Calculated properties

Ca-Cd compound Ca<sub>3</sub>Cd (No. 221) by PBEsol+D3(BJ) (remark: doubtful) => Fermi velocity averaged over the Fermi surface 2.485 10⁵ m/s